Computed values

* AsBaFMg in P4/nmm, #129, temperature: 1450, phases: crystal: r2SCAN+rVV10 volume of the crystal at 1450 K from ab initio molecular dynamics 24.83 Å^3/atom
* V9InSn2 in P4/mmm, (001) surface: DFT-r2SCAN surface energy σ 1.78 J/m²
* NaORb in P4/nmm, #129: DFT-r2SCAN ΔHf -1.21 eV per atom
* Bi₂Mn₂O₇ in Fd3̄m, #227: r2SCAN+U V/N 11.9 Å^3/atom
* F₅FeMn in Immm, #71: r2SCAN+U magnetic moment per atom 0.00 μB per atom
* Pd3V2Se8 in Pbam: DFT-r2SCAN ρ 6.11 g/cc, E_compound − E_competing phases 14 meV/atom, cohesive energy per atom 3.81 eV per atom
* CuMgNi₂O₄ in C2/m, #12: r2SCAN+U magnetic moment per atom 0.00 μB per atom
* Ca10Cr6BO26 in P-1: DFT-r2SCAN magnetic moment per atom 0.16 μB per atom
* C₄La₂NiPt₂Sc in Pm, #6: DFT-r2SCAN ρ 8.37 g/cc, E_compound − E_competing phases 100 meV/atom, cohesive energy per atom 6.40 eV per atom, electronic density of states at the Fermi level N(EF) 0.44 per eV per atom
* Sc2NiZn16 in R3m: DFT-r2SCAN ρ 7.11 g/cc, E_compound − E_competing phases 22 meV/atom, cohesive energy per atom 2.11 eV per atom, electronic density of states at the Fermi level N(EF) 0.37 per eV per atom
* C₂Pa₂Si in I4/mmm, #139: DFT-PBEsol magnetic moment per atom 0.00 μB per atom
* BIr₃ in R3̄c, #167, (011̄8) surface: DFT-r2SCAN surface energy σ 2.17 J/m²
* HgMg₂O₃ in Pmmn, #59: r2SCAN+rVV10 ρ 6.62 g/cc, E_compound − E_competing phases 126 meV/atom, cohesive energy per atom 4.19 eV per atom
* BiS₇Ta₂ in P2₁/m, #11: r2SCAN+rVV10 ΔHf -0.80 eV per atom
* Au₅S₄Sb in P1̄, #2: r2SCAN+rVV10 V/N 23.4 Å^3/atom
* Nb₂PdSn₂ in Imma, #74: DFT-r2SCAN V/N 19.7 Å^3/atom
* Ge₂P₂Zn in F222, #22: r2SCAN+rVV10 ΔHf -0.20 eV per atom
* Cr2VTe3 in P63/mcm, (10-10) surface: r2SCAN+rVV10 electron work function 4.58 eV
* Cu₄Li₂₂O₁₃ in C2/m, #12: DFT-r2SCAN bulk modulus B0 89 GPa
* Be₂N₂OSi in I4̄m2, #119: DFT-r2SCAN ρ 3.18 g/cc, E_compound − E_competing phases 31 meV/atom, cohesive energy per atom 6.01 eV per atom
* Mn2MoSi in Fm-3m: DFT-PBEsol bulk modulus B0 285 GPa
* As₃RhZn₃ in R3̄, #148: r2SCAN+rVV10 ρ 6.83 g/cc, E_compound − E_competing phases 265 meV/atom, cohesive energy per atom 2.95 eV per atom, electronic density of states at the Fermi level N(EF) 0.19 per eV per atom
* BiCuNi2O6 in P-1: r2SCAN+U+rVV10 theoretical lowest direct bandgap 0.42 eV
* B₂Be₂O₅ in C2, #5: DFT-r2SCAN ΔHf -2.68 eV per atom